DFT results

Calculations on Si2H6 adsorbed on a-HfO2 with a surface OH coverage of 6.7 per nm² (1.19 nm² cell) with r2SCAN+rVV10 (remark: not checked against measurements; one patch of a glass that a learned potential made) yield a molecular adsorption energy (negative if bound) of -0.60 eV.
Calculations on dicobalt hexacarbonyl tert-butylacetylene adsorbed on a full inhibitor layer of aniline (bound by aniline → C6H6N* + ½ H2; 4.5 per nm²) on clean (100)-oriented TiN surface (1.78 nm² cell) with rev-vdW-DF2//r2SCAN+rVV10 (remark: not checked against measurements) yield a molecular adsorption energy (negative if bound) of -0.54 eV.
Calculations on tricarbonyl(cycloheptatriene)molybdenum adsorbed on a full inhibitor layer of ethanol (bound by EtOH → C2H5O* + ½ H2; 6.7 per nm²) on W (110), bare (1.48 nm² cell) with r2SCAN+rVV10 (remark: not checked against measurements) yield a molecular adsorption energy (negative if bound) of -0.63 eV.
With HSE06-D3(BJ)//r2SCAN+rVV10, we obtain for Mo(CO)6 adsorbed on (101) surface of α-cristobalite SiO2 at a coverage of 4.9 OCH3 nm⁻² (1.63 nm² cell) (remark: not checked against measurements; a lower, reacted state exists) a molecular adsorption energy (negative if bound) of -0.54 eV.
With rev-vdW-DF2//r2SCAN+rVV10, we obtain for (cyclopentadienyl)trimethoxohafnium adsorbed on a full inhibitor layer of acetylacetone (enol) (bound by Hacac → C5H7O2* + ½ H2; 2.7 per nm²) on Cu (111), bare (1.48 nm² cell) (remark: not checked against measurements; the inhibitors move aside, over an unknown barrier) a molecular adsorption energy (negative if bound) of -0.46 eV.